Calculated properties

TiTaS6 (P-1), (101) surface; DFT-r2SCAN; surface energy σ 0.19 J/m2
Al2GaO6Sc(001) surface (Pna2_1); DFT-r2SCAN (remark: may be polar); surface energy σ 2.03 J/m2
B2H7Li(114) surface (P4_122); DFT-r2SCAN (remark: perhaps lowered by a distortion); surface energy σ 0.09 J/m2
Al2N6W3(001) surface (Cmcm); DFT-r2SCAN; surface energy σ 1.99 J/m2
SrGdMnGaO6 (P21), (11-2) surface; r2SCAN+U; surface energy σ 1.43 J/m2
HfS4Sr(111) surface (P2_1); r2SCAN+rVV10 (remark: perhaps lowered by a distortion); surface energy σ 0.69 J/m2
InSbSn3(312) surface (C2/m); r2SCAN+rVV10; surface energy σ 0.71 J/m2
BaS2Se(111) surface (P-42_1m); r2SCAN+rVV10; surface energy σ 0.52 J/m2
At6CdFr2Sr(011) surface (P2_1/c); r2SCAN+rVV10; surface energy σ 0.21 J/m2
BeMn3Nb2(10-11) surface (P6_3/mmc); DFT-r2SCAN; surface energy σ 2.43 J/m2
NiPd5B (Cm), (13-1) surface; DFT-r2SCAN; surface energy σ 1.59 J/m2
As2NiRb2(100) surface (Cmcm), spin-restricted; DFT-r2SCAN; surface energy σ 0.36 J/m2
full-Heusler Co2SnTi(110) surface; DFT-r2SCAN; surface energy σ 2.01 J/m2
Cl6Fr4Mn(112) surface (I4/mmm), spin-restricted; r2SCAN+U+rVV10; surface energy σ 0.26 J/m2
Cu2S3SeSiZn(001) surface (Cm); DFT-r2SCAN (remark: may be polar); surface energy σ 1.17 J/m2
BaSSe2(110) surface (Cmm2); r2SCAN+rVV10; surface energy σ 0.55 J/m2
CaC2 (P2/m), (010) surface; DFT-r2SCAN; surface energy σ 0.57 J/m2
As3Tc(011) surface (Pnma); DFT-r2SCAN; surface energy σ 0.90 J/m2
CsCl-type MnZn(211) surface; DFT-r2SCAN; surface energy σ 1.50 J/m2
MgMnSc4(100) surface (F-43m); DFT-r2SCAN; surface energy σ 1.15 J/m2
AsCrO3ScSr2(102) surface (P4/nmm); DFT-r2SCAN; surface energy σ 0.91 J/m2
BHO2(210) surface (Pca2_1); r2SCAN+rVV10; surface energy σ 0.45 J/m2
half-Heusler InLiSn(110) surface; r2SCAN+rVV10; surface energy σ 0.67 J/m2
Cs2O4PbZn(301) surface (I-4); DFT-r2SCAN (remark: may be polar); surface energy σ 0.60 J/m2
Hf3TaFe8 (P3m1), (10-13) surface; DFT-r2SCAN; surface energy σ 2.66 J/m2
BeCrN2(10-17) surface (R3m), spin-restricted; DFT-r2SCAN (remark: may be polar); surface energy σ 2.53 J/m2
Si3N4 (Imma), (100) surface; DFT-r2SCAN; surface energy σ 2.57 J/m2; vs experiment: Si3N4 (phase not stated): mean surface energy = 1.8 J/m² (clean powder)
NaPSr(102) surface (Pnma); DFT-r2SCAN; surface energy σ 0.67 J/m2
OZr3(0001) surface (P-31m); DFT-r2SCAN; surface energy σ 1.44 J/m2
BaPbO3 (Imma), (010) surface; DFT-r2SCAN; surface energy σ 0.90 J/m2
Mn2Pd2Al (I4/mmm), (107) surface; DFT-r2SCAN; surface energy σ 1.72 J/m2
CCs4I3N(31-42) surface (R3m); DFT-r2SCAN; surface energy σ 0.13 J/m2